First-principles data

[r²SCAN+rVV10 on rev-vdW-DF2 geometries] α-cristobalite SiO2(101) with 4.9 single silanols per nm², ordered monolayer of the silanetriol C7H10O3Si (O-H* + R-Si(OH)3 → O-Si(OH)2R* + H2O, R = benzyl) (remark: this kind of calculation missed its lab check; the silanes aren't cross-linked): optimal packing density in terms of energy per molecule, comparing 2.45 and 4.9 = 2.45 molecules/nm²
[BEEF-vdW on rev-vdW-DF2 geometries] clean alpha-Al2O3 (0001), ordered monolayer of the carboxylic acid C19H38O2 (R-COOH → RCOO* + H*, R = octadecyl, H* on a surface anion) (remark: this kind of calculation missed its lab check; at one density or more, a surface atom has sunk, which raises the work function, and another form may be as low): coverage Γ of lowest E per molecule (tested at 2.56, 3.41 and 5.11) = 3.41 molecules/nm²